formula  space group  theory  result  experiment
Ba2Nd2Fe4O11  Cmmm  r²SCAN+U  mean net atomic charge of Ba from Bader analysis 1.57 e; mean net atomic charge of Nd from Bader analysis 2.22 e; mean net atomic charge of Fe from Bader analysis 1.83 e; mean net atomic charge of O from Bader analysis -1.36 e  -
Co₅MgY₁₂  Immm  r²SCAN  number of 4d electrons per yttrium atom in filled states 2.1; Y 4d-band center vs. E_F (occupied states) -1.37 eV; number of 3d electrons per cobalt atom in filled states 7.9; Co 3d-band center vs. E_F (occupied states) -1.91 eV  -
Hf₅Si₄  P4₁2₁2  r²SCAN  mean net atomic charge of Hf from Bader analysis 1.31 e; mean net atomic charge of Si from Bader analysis -1.64 e  -
YMg9Pd2  I41/amd  r²SCAN  lightness (L*) 86; a* 3; CIELAB b* 6; C* value in CIELAB color space 6  -
CrF₃  Pm-3m  r²SCAN+U shifted to the HSE06 gap  long-wavelength limit of the optical refractive index n_∞ 1.51; optical permittivity ε_opt 2.28; RI at 589 nm 1.52; ν_d 52; direct absorption onset at α = 1 μm⁻¹ 5.56 eV; calculated absorption edge offset above E_g 0.53 eV  CrF3 (R-3c): refractive index = 1.582 (at 589 nm, greatest principal value)
Bi₂Hf₆Mn  P-62m  r²SCAN  atomic volume 21.8 Å³ per atom  -
AgNb₃O₈  P2₁/c  r²SCAN  E_above_hull 0.0 meV per atom; cohesive energy 6.30 eV atom⁻¹; mass density 5.67 g/cc  -
LaNOSr  Pmma  r²SCAN  atomic volume 20.8 Å³ per atom  -
Al₂SSe₂  C2/m  r²SCAN+rVV10 shifted to the HSE06 gap  refractive index at 589 nm in a direction 11° from the a axis 2.41; refractive index at 589 nm for light polarized along b 2.50; refractive index (589 nm, 12° from c) 2.57  -
Bi₂SbTe₃  P-3m1  r²SCAN+rVV10  Drude plasma energy ħΩ_p 0.46 eV; root mean square (RMS) electron velocity on the Fermi surface 3.58 ×10⁵ m/s; product of resistivity and mean free path 902 ×10⁻¹⁶ Ω m²; ω_p,min 0.31 eV; largest principal plasma frequency 0.52 eV; ρλ product along the best axis 728 ×10⁻¹⁶ Ω m²  -
Ge₂P₃RbSi  Pmc2₁  r²SCAN+SOC  spin splitting ΔE_VB 0.00 meV; CB spin splitting 0.00 meV  -
Cu₂O₄Zn  I4₁/amd  GW (G₀W₀@r²SCAN)  calculated smallest direct band-gap energy E_g,dir 1.90 eV; quasiparticle weight at the valence band maximum 0.65; quasiparticle weight at the conduction band minimum 0.67; bandgap calculated with spin–orbit coupling (SOC) 1.74 eV; calculated direct band gap with SOC 1.90 eV  -
In₂O₁₈Se₆Sr₃  R-3c  r²SCAN  conduction-band effective mass parallel to the ab plane 1.3 m_0; electron effective mass along [001] 2.5 m_0  -
AcPuRb₂Te₄  P2/m  r²SCAN+rVV10  b-axis hole effective mass 1.9 m_0; effective mass of holes at 5° to the a-axis 7.1 m_0; hole effective mass m_h* at 5° from the (001) normal 19 m_0  -
C₇H₆N₄O₄  P-1  r²SCAN+rVV10  CBM effective mass 4.20 m_0  -
C₁₆H₁₄N₄O₂  P-1  r²SCAN+rVV10 shifted to the HSE06 gap  long-wavelength limit of the optical refractive index n_∞ 1.87; optical permittivity ε_opt 3.51; RI at 589 nm 2.11; long-wavelength birefringence 0.412; birefringence (λ = 589 nm) 0.594; direct absorption onset at α = 1 μm⁻¹ 2.16 eV  -